DFT results

Q: What does r²SCAN+rVV10 give for the IrO₂(101) [P4₂/mnm]/SrGeTeO₆(112̄0) [P312] interface?
A: The shortest nearest-neighbour distance across the interface is 1.96 Å and the interfacial dipole shift is -0.927 eV.

Task: estimate the r²SCAN+rVV10 result for the Ti₅Si₃(0001) [P6₃/mcm]/Al₂TiO₅(011) [Cmcm] interface.
Answer: shortest nearest-neighbour distance across the interface 1.87 Å and interfacial dipole shift -0.608 eV

Q: What does r²SCAN+rVV10 give for the Bi₃Se₄(0001) [R3̄m]/BaTi₂O₅(001) [C2] interface?
A: The shortest nearest-neighbour distance across the interface is 3.21 Å and the interfacial dipole shift is 0.346 eV.

Q: What does r²SCAN+rVV10 give for the Ti(101̄0) [P6₃/mmc]/AlP(110) [F4̄3m] interface, coincidence cell 3?
A: The shortest nearest-neighbour distance across the interface is 2.41 Å and the interfacial dipole shift is -0.633 eV.

Q: What does r²SCAN+rVV10 give for the TbMg(100) [Pm3̄m]/ZnS(101̄0) [P6₃mc] [4H polytype] interface?
A: The shortest nearest-neighbour distance across the interface is 2.65 Å and the interfacial dipole shift is -1.17 eV.

Q: What does r²SCAN+rVV10 give for the Ag(100) [Fm3̄m]/MgIn₂S₄(100) [Fd3̄m] interface?
A: The shortest nearest-neighbour distance across the interface is 2.45 Å and the interfacial dipole shift is -0.870 eV.

Q: What does r²SCAN+rVV10 give for the Si(111) [Fd3̄m]/BaBr₂(101) [Pnma] interface?
A: The shortest nearest-neighbour distance across the interface is 2.39 Å.

Task: estimate the r²SCAN+rVV10 result for the Ni₃Si(111) [Pm3̄m]/MoSe₂(0001) [P6₃/mmc] interface, coincidence cell 2.
Answer: shortest nearest-neighbour distance across the interface 2.37 Å and interfacial dipole shift 0.589 eV

Task: estimate the r²SCAN+rVV10 result for the Ti(101̄1) [P6₃/mmc]/La₂SiO₅(010) [P2₁/c] interface, coincidence cell 2.
Answer: shortest nearest-neighbour distance across the interface 1.96 Å and interfacial dipole shift 2.10 eV

Task: estimate the r²SCAN+rVV10 result for the ZrGe₂(010) [Cmcm]/Au(110) [Fm3̄m] interface, coincidence cell 3.
Answer: shortest nearest-neighbour distance across the interface 2.64 Å

Q: What does r²SCAN+rVV10 give for the MgPd(111) [Pm3̄m]/SrMoO₄(001) [I4₁/a] interface?
A: The shortest nearest-neighbour distance across the interface is 1.97 Å and the interfacial dipole shift is 0.0169 eV.

Task: estimate the r²SCAN+rVV10 result for the Bi(0001) [R3̄m]/BiOCl(001) [P4/nmm] interface.
Answer: shortest nearest-neighbour distance across the interface 3.54 Å and interfacial dipole shift -0.495 eV

Q: What does r²SCAN+rVV10 give for the TiN(100) [Fm3̄m]/BiOCl(001) [P4/nmm] interface?
A: The shortest nearest-neighbour distance across the interface is 2.83 Å and the interfacial dipole shift is -1.51 eV.

Q: What does r²SCAN+rVV10 give for the Ag(100) [Fm3̄m]/Sr₃Sn₂O₇(100) [Cmcm] interface?
A: The shortest nearest-neighbour distance across the interface is 2.45 Å and the interfacial dipole shift is 2.02 eV.

Task: estimate the r²SCAN+rVV10 result for Fm-3m Au(111) on P3121 GaPO4(10-12), fit 2.
Answer: shortest nearest-neighbour distance across the interface 2.26 Å and interfacial dipole shift -0.557 eV

Q: What does r²SCAN+rVV10 give for the Co(0001) [P6₃/mmc]/SrZrO₃(100) [Pm3̄m] interface?
A: The shortest nearest-neighbour distance across the interface is 1.98 Å and the interfacial dipole shift is 1.82 eV.

Q: What does r²SCAN+rVV10 give for Fm-3m ThN(111) on R-3m Sr2NBr(0001), fit 3?
A: The shortest nearest-neighbour distance across the interface is 2.98 Å and the interfacial dipole shift is -0.0772 eV.

Task: estimate the r²SCAN+rVV10 result for the PtCoO₂(0001) [R3̄m]/CaS(100) [Fm3̄m] interface.
Answer: shortest nearest-neighbour distance across the interface 2.39 Å and interfacial dipole shift 2.65 eV

Task: estimate the r²SCAN+rVV10 result for the SrHg(100) [Pm3̄m]/CuCrO₂(11̄02) [R3̄m] interface.
Answer: shortest nearest-neighbour distance across the interface 2.40 Å and interfacial dipole shift -1.19 eV

Q: What does r²SCAN+rVV10 give for the PrHg(100) [Pm3̄m]/PbZrO₃(001) [Pbam] interface?
A: The shortest nearest-neighbour distance across the interface is 2.36 Å and the interfacial dipole shift is 0.265 eV.

Q: What does r²SCAN+rVV10 give for the ZrGe(110) [Pnma]/CdP₂(100) [Pna2₁] interface?
A: The shortest nearest-neighbour distance across the interface is 2.59 Å and the interfacial dipole shift is -0.133 eV.

Q: What does r²SCAN+rVV10 give for the PdCoO₂(0001) [R3̄m]/Cr₂O₃(0001) [R3̄c] interface?
A: The shortest nearest-neighbour distance across the interface is 2.21 Å and the interfacial dipole shift is 0.976 eV.

Q: What does r²SCAN+rVV10 give for the PtSb(101̄0) [P6₃/mmc]/Ga₂Te₅(101) [I4/m] interface?
A: The shortest nearest-neighbour distance across the interface is 2.64 Å and the interfacial dipole shift is -0.143 eV.

Task: estimate the r²SCAN+rVV10 result for the Pt(100) [Fm3̄m]/Mg₂NF(001) [I4₁/amd] interface.
Answer: shortest nearest-neighbour distance across the interface 2.19 Å and interfacial dipole shift 2.51 eV